Simulation summary

CoFe6Ge (space group P4/mmm, #123) by r2SCAN meta-GGA => incompressibility 165 GPa
Li3CuAg4 (space group I4/mmm), (114) surface by r2SCAN meta-GGA => surface energy γ 0.80 J/m²
Zn2CaN2 (space group P-3m1, #164) by HSE06 hybrid DFT => hole Fermi surface complexity factor (HSE06) 2.4, smallest eigenvalue of the HSE06 hole effective mass tensor 0.57 m0, largest eigenvalue of the HSE06 hole effective mass tensor 1.46 m0, smallest HSE06-calculated vertical energy distance from the hole band to the next band near the VB edge 0.00 eV, assured Nv*K* for holes (HSE06) 2.4, assured HSE06 hole DOS effective mass 1.30 m0
Mg7In2 (space group C2/m) by r2SCAN meta-GGA => calculated electronic band gap 0.00 eV
Cs2GeTe3O12(10-14) surface (space group R-3m, #166) by r2SCAN meta-GGA => VBM depth below vacuum 5.48 eV
TaHfN2(210) surface (space group P4/mmm, #123) by r2SCAN meta-GGA => surface energy γ 1.80 J/m²
La2Ni4ZnGe3 (space group P-4m2) by r2SCAN meta-GGA => ΔHf -0.64 eV per atom
CaTeO4 (space group Pbcn, #60) by r2SCAN meta-GGA => crystallographic density Dx 4.63 g/cm3, signed distance to the hull of all other phases (positive above) -49 meV/atom, crystal binding energy relative to isolated atoms 4.58 eV per atom
Bi2Al4O9 (space group Pbam) by evGW0 from r²SCAN => minimum vertical QP gap in eigenvalue-only self-consistent GW with fixed W (evGW0) 5.09 eV
Ga2SrTe2Se2 (space group Cccm, #66) by r²SCAN+rVV10 => incompressibility 32 GPa
MgSr2P2 (space group Cmc21, #36) by r2SCAN meta-GGA => cell volume per atom 26.9 Å³/atom
Ni2HgO4 (space group I41/amd, #141) by r²SCAN+U+rVV10 => incompressibility 152 GPa
In3AsP2 (space group Cc, #9) by DD-r²SCANH with spin-orbit coupling => smallest vertical gap relative to the band gap Eg, both from DD-r2SCANH 0.00 eV
Na3CuF6 (space group R-3) by r²SCAN+U+rVV10 => cell volume per atom 12.7 Å³/atom
Nb3Te4S2 (space group C2/m), scheme: MBD-FI, parts: layers by HSE06+TS (on r²SCAN+rVV10's structures) => E_exf (HSE06+TS) 35.31 meV/Å²
Be3Ni5(104) surface (space group P4/mmm, #123) by the study of adsorption in HSE06 (starting from r²SCAN's structures) => HSE06 adsorption energy of H -0.86 eV